Calculated properties

LiBeAs in P4/nmm, ε_biax = +2.25% in the (110) plane, all other strains zero by DFT-PBE (remark: without LO-TO splitting) -> maximum zone-center phonon frequency (no LO-TO splitting) 538 cm^-1
Ba3Al2TiO8 in Cm by MACE-MPA-0 (machine-learned potential) (remark: without LO-TO splitting) -> maximum zone-center phonon frequency (no LO-TO splitting) 747 cm^-1